DFT results

When Al₃Sc₄N₇ in R3m is calculated with GW (G0W0 from r2SCAN), the calculated minimum direct band gap is 2.506 eV.

When CuNa₂PS₄ in I-4 (with the lattice vectors of Ag₂CuPS₄) is calculated with r2SCAN meta-GGA, the calculated minimum direct band gap is 2.745 eV.

When Na2AgCl3 in Immm is calculated with PBE0, the calculated minimum direct band gap is 5.253 eV, the Voigt–Reuss–Hill shear modulus is 12.67 GPa, the Young's modulus (Voigt–Reuss–Hill average) is 33.31 GPa, the Poisson's ratio from the Hill-averaged bulk and shear moduli is 0.315, the polycrystalline longitudinal elastic wave velocity vl is 3.809 km/s and the aggregate shear-wave velocity VS is 1.981 km/s.

We ran HISS on BaSe₂S in P-42₁m (uniaxial [100] strain of -3%, laterally clamped) and found that its calculated minimum direct band gap is 2.383 eV.